DFT results

We ran DFT-LDA on BaAl₂Ga₂O₇ (P6₃/m) (remark: doubtful: it includes the strain energy of another functional's geometry) and found that its enthalpy of mixing ΔH_mix from the P63/m end members BaGa₄O₇ and BaAl₄O₇ is 24.63 meV per atom.
When BaAl₃GaO₇ (P6₃) is calculated with TPSS (remark: doubtful: it includes the strain energy of another functional's geometry), the enthalpy of mixing ΔH_mix from the P63/m end members BaGa₄O₇ and BaAl₄O₇ is 12.21 meV per atom.